monoclinic Ba<sub>2</sub>P<sub>2</sub>Se<sub>6</sub> in #14 by r²SCAN+rVV10 (remark: without LO-TO splitting) => highest optical phonon frequency at Γ 482 1/cm
6H-BaCrO3 in P63/mmc by r²SCAN+U (remark: has imaginary modes; without LO-TO splitting) => highest optical phonon frequency at Γ 724 1/cm
BaGaSbO5 in C2/c by r2SCAN (remark: without LO-TO splitting) => highest optical phonon frequency at Γ 808 1/cm
orthorhombic Ca<sub>3</sub>SbP in #62 by r²SCAN+rVV10 (remark: without LO-TO splitting) => highest optical phonon frequency at Γ 314 1/cm
hexagonal CoNb<sub>3</sub>S<sub>6</sub> in #182 by r2SCAN (remark: without LO-TO splitting) => highest optical phonon frequency at Γ 417 1/cm
tetragonal MnFe<sub>3</sub>Al<sub>4</sub> in #123 by r2SCAN (remark: without LO-TO splitting) => highest optical phonon frequency at Γ 348 1/cm
monoclinic BaSrSn<sub>2</sub>Se<sub>4</sub> in #10 by r²SCAN+rVV10 (remark: has imaginary modes; without LO-TO splitting) => highest optical phonon frequency at Γ 150 1/cm
rocksalt LaS in #225 by r²SCAN+rVV10 (remark: without LO-TO splitting) => highest optical phonon frequency at Γ 264 1/cm